Simulation summary

compound, space group, functional, single-crystal elastic constant C11 [GPa], single-crystal elastic constant C12 [GPa], single-crystal elastic constant C13 [GPa], single-crystal elastic constant C22 [GPa], single-crystal elastic constant C23 [GPa], single-crystal elastic constant C33 [GPa]
ScIn2, #65, r2SCAN, 121, 41.7, 44.5, 115, 46.8, 115
FeRhAs4, #10, r2SCAN, 284, 117, 74.9, 166, 46.7, 347